First-principles data

According to HISS, an O vacancy with added N near the interface of GeO2 on Ge(001) (0.4 Å into the amorphous GeO2 from interface 1) (remark: one site in one model; shallow levels aren't counted) has a thermodynamically stable charge state with the Fermi level at the Ge valence band maximum of 1 e and a stable charge state at the Ge CBM of -1 e.